- GaN, Mn substitutional on Ga neighboring a vacancy on the Ga sublattice, charge +2, spin 5/2, about Cs symmetry, nucleus: Ga with 4 N at 1.93 to 1.94 Å, 5.57 Å from the atom with the most spin, mean of 2 alike: r2SCAN on HSE06 geometries (remark: a state with opposed spins is lower; the ground state is unsure; the isotropic part lacks core polarization; in a test radical the isotropic part was over 25% off the all-electron value) gallium-69 contact hyperfine constant -22.2 MHz, anisotropic part (A∥ − a_iso)/2 of the ⁶⁹Ga hyperfine interaction -0.21 MHz